Simulation summary

When BaPdGe3 [I4mm] is calculated with PBEsol, the density of states within about 0.2 eV of the Fermi level is 0.382 states/eV per atom.